Calculated properties

C22H12S4 (space group #2), at 2 GPa by HSE06+D3 (remark: doubtful: two programs disagree under rVV10) → harmonic mean of the directional hole effective masses 3.086 m_0
InAlMgS2Te2 (space group #5) by PBEsol (remark: doubtful) → harmonic mean of the directional hole effective masses 0.391 m_0